Calculated properties

monoclinic AgO₇ScV₂ (space group C2, no. 5) by WC (remark: doubtful: it includes the strain energy of another functional's geometry) → formation energy -2.3 eV per atom